Computed values

Experimentally, ZrO2 (monoclinic, P21/c) has a mean surface energy of 2.9 J/m² (surface enthalpy, hydrated surface, averaged over facets, calorimetry on nanoparticles).
Task: estimate the HSE06 result for the (010) surface plane of ZrO2 in C2/m (16.3 Å thick layer).
Answer: specific surface energy 1.4 J/m2

Q: What does HSE06 give for the (11-20) surface plane of V4AuC2S in P-6m2 (7.5 Å thick layer) (remark: doubtful: it includes the strain energy of another functional's geometry)?
A: The specific surface energy is 2.2 J/m2.

Task: estimate the PET-OMat-S (machine-learned potential) result for the (100) surface plane of Ga4AlN3P2 in C2 (15.4 Å thick layer).
Answer: specific surface energy 1.7 J/m2

Q: What does HSE06 give for the (11-20) surface plane of LiLuSTe in P3m1 (12.2 Å thick layer)?
A: The specific surface energy is 0.6 J/m2.

Task: estimate the LDA result for the (100) surface plane of CoPdP in P4/nmm (5.3 Å thick layer) (remark: doubtful: it includes the strain energy of another functional's geometry).
Answer: specific surface energy 2.1 J/m2

Q: What does GGA-PBEsol give for the (11-20) surface of Ba2PtAl in R3m (4.4 Å film)?
A: The specific surface energy is 0.5 J/m2.

Task: estimate the r2SCAN+SOC result for the (010) surface plane of ZnSnAsSb in Cc (8.6 Å thick layer) (remark: doubtful: it includes the strain energy of another functional's geometry).
Answer: specific surface energy 0.6 J/m2

Task: estimate the LDA result for the (010) surface plane of W3Mo2 in Fmmm (8.9 Å thick layer) (remark: doubtful: it includes the strain energy of another functional's geometry).
Answer: specific surface energy 3.5 J/m2

Task: estimate the r²SCAN result for the (11-20) surface plane of LaAl2Ge2 in P-3m1 (6.4 Å thick layer) (remark: doubtful: it includes the strain energy of another functional's geometry).
Answer: specific surface energy 0.9 J/m2

Task: estimate the GGA-PBEsol result for the (100) surface plane of Ti3Sn2N5 in C2/m (20.0 Å thick layer).
Answer: specific surface energy -0.9 J/m2

Q: What does r²SCAN give for the (001) surface plane of Ga2Al5N7 in C2/m (12.8 Å thick layer)?
A: The specific surface energy is 1.7 J/m2.

Q: What does BEEF-vdW give for the (010) surface plane of Ba4TeI4 in C2/m (9.7 Å thick layer) (remark: doubtful: it includes the strain energy of another functional's geometry)?
A: The specific surface energy is 0.4 J/m2.

Q: What does HSE06 give for the (110) surface plane of ZrNb4Mn5 in P4/mmm (8.6 Å thick layer) (remark: doubtful: it includes the strain energy of another functional's geometry)?
A: The specific surface energy is 1.4 J/m2.

Q: What does r²SCAN give for the (11-20) surface plane of AuSnAs in P3m1 (9.8 Å thick layer)?
A: The specific surface energy is 0.6 J/m2.

Q: What does PET-OMat-S (machine-learned potential) give for the (100) surface plane of Pt2AgB in P2_1/m (11.2 Å thick layer)?
A: The specific surface energy is 1.2 J/m2.

Q: What does vdW-DF3-opt2 give for the (100) surface of GeTe in P4/m (11.1 Å film)?
A: The specific surface energy is 0.2 J/m2.

In the lab, TiO2 (rutile, P42/mnm) shows a mean surface energy of 2.2 J/m² (calorimetry).
Q: What does GGA-PBEsol give for the (110) surface of TiO2-II in Pbcn (10.5 Å film)?
A: The specific surface energy is 1.0 J/m2.

Q: What does BEEF-vdW give for the (010) surface plane of MgSc6Cu5 in Cmmm (13.8 Å thick layer) (remark: doubtful: it includes the strain energy of another functional's geometry)?
A: The specific surface energy is 1.3 J/m2.

Task: estimate the PET-OMat-S (machine-learned potential) result for the (010) surface plane of Sc5SeS5 in P-1 (5.5 Å thick layer).
Answer: specific surface energy 1.5 J/m2

Q: What does GAM give for the (10-10) surface of SrPd2Al in P63/mmc (3.8 Å film) (remark: doubtful: it includes the strain energy of another functional's geometry)?
A: The specific surface energy is 1.1 J/m2.

Q: What does r²SCAN give for the (110) surface plane of HfMoO4 in I4_1/amd (3.5 Å thick layer)?
A: The specific surface energy is 1.2 J/m2.

Q: What does r2SCAN+SOC give for the (010) surface of MgPt2Si2 in C2/m (10.3 Å film)?
A: The specific surface energy is 2.1 J/m2.

Q: What does MACE-MPA-0 (machine-learned potential) give for the (110) surface plane of Ag2Cu3Al8 in Cmmm (6.8 Å thick layer)?
A: The specific surface energy is 0.9 J/m2.

Task: estimate the HSE06 result for the (010) surface plane of Sr8MgIn2 in Immm (9.6 Å thick layer) (remark: doubtful: it includes the strain energy of another functional's geometry).
Answer: specific surface energy 0.4 J/m2

Task: estimate the optPBE-vdW result for the (11-20) surface plane of KLuO2 in P6_3/mmc (8.4 Å thick layer) (remark: doubtful: it includes the strain energy of another functional's geometry).
Answer: specific surface energy 1.2 J/m2

Q: What does r²SCAN give for the (11-20) surface plane of Mo2CoNiSi2 in R3m (5.8 Å thick layer)?
A: The specific surface energy is 2.0 J/m2.

Q: What does HSE06 give for the (001) surface plane of Ca4Mg in P-42_1c (7.7 Å thick layer) (remark: doubtful: it includes the strain energy of another functional's geometry)?
A: The specific surface energy is 0.6 J/m2.

Q: What does r2SCAN+D3(BJ)-ATM give for the (100) surface plane of CaMg2Cu2 in I4/mmm (8.3 Å thick layer)?
A: The specific surface energy is 1.0 J/m2.

Task: estimate the r²SCAN result for the (11-20) surface of InSn in P-6m2 (19.4 Å film) (remark: doubtful: it includes the strain energy of another functional's geometry).
Answer: specific surface energy 0.4 J/m2

Q: What does r²SCAN give for the (010) surface plane of Rb2Na3Br5 in C2/m (6.7 Å thick layer)?
A: The specific surface energy is 0.3 J/m2.

Q: What does r2SCAN+rVV10 give for the (010) surface of WInO4 in Cmmm (10.5 Å film)?
A: The specific surface energy is 1.1 J/m2.

Q: What does HISS give for the (010) surface of NiSn2 in Pnma (6.0 Å film) (remark: doubtful: it includes the strain energy of another functional's geometry)?
A: The specific surface energy is 0.8 J/m2.